First-principles data

We ran HSE06 on H-decorated O vacancy near the interface of amorphous SiO2 on amorphous InGaZnO4 (interface model 2) (6.6 angstroms inside the InGaZnO4 (amorphous) from interface 1) (remark: one site in one model; the passivant doesn't stay bonded at the defect) and found that its M_tot (spin) for charge state +2 is 1 Bohr magnetons, its shortest bond length of the H atom, to O, charge state +2 is 1.02 angstrom, its IAO charge of the H atom, charge state +2 is 0.37 e and its maximum Hirshfeld spin moment on a single atom (Ga), charge state +2 is 0.33 Bohr magnetons.

We ran HSE06 on a Ga vacancy near the interface of Al2O3 on GaN(0001) (4.2 Å into the GaN from interface 2, the N face, (000-1), of GaN against Al2O3, at a site bonded to 4 N) (remark: one site in one model; the defect moves or rebonds away from this site) and found that its M_tot (spin) for charge state +2 is 1 Bohr magnetons, its d(N–N), shortest across the vacancy in the +2 charge state is 1.43 angstrom and its maximum Hirshfeld spin moment on a single atom (N), charge state +2 is 0.59 Bohr magnetons.